- Cd2SnZnO4 (P2/m), at 16 GPa: PBEsol calculated E_gap 0.00 eV
- orthorhombic Ba2HfOS3 (Immm): HSE06 calculated E_gap 2.63 eV
- monoclinic CoCr2Se4 (C2/m), +1.5% biaxial strain in the (001) plane: HSE06 calculated E_gap 0.00 eV
- triclinic AsCdGeP (P1): HSE06 calculated E_gap 1.06 eV
- orthorhombic CdCl8Cu4Hg (Amm2), on the lattice of Cu4CdHgBr8: SCAN+rVV10 calculated E_gap 0.45 eV
- Co2PtSiO4 (Fmm2): HSE06 calculated E_gap 1.97 eV
- Sr2MnNbO6 (Fm-3m), started as Fm-3m: HSE06 calculated E_gap 0.00 eV
- SrCaZnS3 (Cmcm), on the lattice of BaCaZnS3: HSE06 calculated E_gap 3.41 eV
- monoclinic MgSe4Zn3 (Pm): HSEsol calculated E_gap 2.45 eV
- Pt5PdS12 (C2/m), +1.6% uniaxial strain along [100]: HSE06+D3(BJ) calculated E_gap 1.17 eV
- tetragonal MoNi4Pt4 (I4/mmm): HSE06 calculated E_gap 0.00 eV
- Y3Sc3AsSe5 (Cm), on the lattice of Y3Sc3AsS5: HSE06 calculated E_gap 0.00 eV
- tetragonal SnTe (I4/mmm): PBEsol calculated E_gap 0.00 eV [expt.: SnTe (Fm-3m): band gap = 0.18 eV]
- CdCoC4N4Se4 (I-4): evGW@r2SCAN calculated E_gap 4.75 eV
- orthorhombic Cu6Ge5In2Sn3Sr4 (Fmm2): r2SCAN+SOC calculated E_gap 0.00 eV
- triclinic C8H6I4 (P-1), at 3 GPa: HSE06+D3(BJ) calculated E_gap 2.98 eV
- monoclinic CaGa4Pd2Si2Sr (C2): rev-vdW-DF2 calculated E_gap 0.00 eV
- Ca2ZrSnS6 (P21/c), +0.8% biaxial strain in the (001) plane: HSE06@PBE calculated E_gap 1.50 eV
- Cs3Na2Cl3IBr (I-4m2), on the lattice of Cs3Ag2Cl3IBr: PBEsol calculated E_gap 3.21 eV
- orthorhombic BaPb4Te5 (Immm): sX-LDA calculated E_gap 1.43 eV
- rhombohedral Hg2S3Sn2Te (R3m), on the lattice of Pb2Hg2S3Te: HSE06 calculated E_gap 0.63 eV
- orthorhombic Al3Ca2Ga5 (Amm2), +1% biaxial strain in the (010) plane: BLYP calculated E_gap 0.00 eV
- cubic Ni5Ta (F-43m): HSE06 calculated E_gap 0.00 eV
- Ba2MgS2Br2 (I4/mmm), +2.4% biaxial strain in the (001) plane: r2SCANh calculated E_gap 3.75 eV